Computed values

Q: What does HSE06 give for SnGe5 (Cm)?
A: The volume is 24.9 Å³/atom.

Task: estimate the r2SCAN+SOC result for Ga2Al3N3P2 (R3m).
Answer: volume 14.2 Å³/atom

Q: What does HSE06 give for CsMgBi (P4/nmm)?
A: The volume is 38.8 Å³/atom.

Task: estimate the AM05 result for Ga3AlPAs3 (P3m1) (-1% (0001) biaxial strain).
Answer: volume 21.8 Å³/atom